DFT results

Formula	Symmetry	Method	Remark	ΔH<sub>mix</sub> relative to LaAlO<sub>3</sub> (Pm-3m) and YAlO<sub>3</sub> (Pm-3m) [meV/atom]
Al<sub>3</sub>YLa<sub>2</sub>O<sub>9</sub>	P-3m1	PBE	doubtful: the cell and its end members may not have kept one structure	4.276
Al<sub>3</sub>Y<sub>2</sub>LaO<sub>9</sub>	P-3m1	SevenNet-0 (machine-learned potential)	doubtful: the cell and its end members may not have kept one structure	1.558
LaYAl2O6	P4/mmm	PBE	doubtful: it includes the strain energy of another functional's geometry	4.089
La3YAl4O12	Im-3m	PBEsol	doubtful: it includes the strain energy of another functional's geometry	3.286